Calculated properties

hybrid DFT (HSE06) predicts that F on O's site next to interstitial H in Si2N2O (space group Cmc21) (charge -1, spin 1/2, about Cs symmetry, nucleus: Si with 1 O at 1.64 Å and 3 N at 1.72 to 1.73 Å, 3.07 Å from the atom with the most spin, mean of 2 alike) (remark: this charge is never the stable one; the isotropic part lacks core polarization) has an isotropic ²⁹Si hyperfine parameter A_iso of -21.9 MHz and an anisotropic ²⁹Si hyperfine constant b (A∥ = a + 2b) of -1.31 MHz. r2SCAN on HSE06 geometries predicts that interstitial Ta in diamond cubic Si (space group Fd-3m) (charge +2, spin 3/2, about Td symmetry, nucleus: Si with 4 Si at 2.34 to 2.36 Å, 4.83 Å from the atom with the most spin, mean of 4 alike) (remark: sensitive to the k-mesh; rough, as it's sensitive to the k-mesh; the isotropic part lacks core polarization) has an isotropic ²⁹Si hyperfine parameter A_iso of -8.50 MHz and an anisotropic ²⁹Si hyperfine constant b (A∥ = a + 2b) of -1.23 MHz. PBEsol on HSE06 geometries gives a gallium atom occupying a silicon lattice site (Ga_{Si}) in 4H-SiC (space group P63mc) (4H polytype, charge 0, spin 1/2, on the hexagonal site of Si, about C1 symmetry, nucleus: Si with 4 C at 1.85 to 1.89 Å, 1.85 Å from the atom with the most spin) (remark: the isotropic part lacks core polarization) an isotropic ²⁹Si hyperfine parameter A_iso of 7.14 MHz and an anisotropic ²⁹Si hyperfine constant b (A∥ = a + 2b) of 0.20 MHz. DD-PBE0 on HSE06 geometries predicts that a nitrogen atom occupying an oxygen lattice site neighboring a copper interstitial (N_{O}–Cu_{i}) in quartz (SiO2) (space group P3221) (charge +1, spin 1/2, about C1 symmetry, nucleus: Si with 3 O at 1.60 to 1.64 Å and 1 N at 1.68 Å, 2.77 Å from the atom with the most spin, mean of 2 alike) (remark: the isotropic part lacks core polarization) has an isotropic ²⁹Si hyperfine parameter A_iso of 8.69 MHz and an anisotropic ²⁹Si hyperfine constant b (A∥ = a + 2b) of -0.74 MHz. hybrid DFT (HSE06) gives interstitial C in beta-Si3N4 (space group P63/m) (charge +3, spin 1/2, about Cs symmetry, nucleus: Si with 4 N at 1.70 to 1.86 Å, 2.83 Å from the atom with the most spin, mean of 2 alike) (remark: the isotropic part lacks core polarization) an isotropic ²⁹Si hyperfine parameter A_iso of -27.7 MHz and an anisotropic ²⁹Si hyperfine constant b (A∥ = a + 2b) of -2.40 MHz.